Simulation summary

1. OH adsorbed on tetragonal MoSi2(110) with mixed Mo/Si termination: r2SCAN+rVV10//rev-vdW-DF2 (remark: the same calculation in rev-vdW-DF2 missed its lab check) formation energy (against H2O(g) and H2(g)) -0.91 eV
2. Al/Rh-terminated RhAl(110) with adsorbed CCCCC: rev-vdW-DF2 (remark: this method missed its lab check) formation energy (against CH4(g) and H2(g)) 9.87 eV